Q: What does DFT-r2SCAN give for YBeF5 [C2/c]?
A: The valence-band separation E_v1 − E_v2 is 0.00 eV.

Task: estimate the DFT-r2SCAN result for Fr4KF5 [I4/m].
Answer: valence-band separation E_v1 − E_v2 0.00 eV

Q: What does DFT-r2SCAN give for rhombohedral N3 Pr1 W1 [R3c]?
A: The valence-band separation E_v1 − E_v2 is 0.62 eV.

Task: estimate the DFT-r2SCAN result for hexagonal As1 Be1 Na1 [P63/mmc].
Answer: valence-band separation E_v1 − E_v2 0.00 eV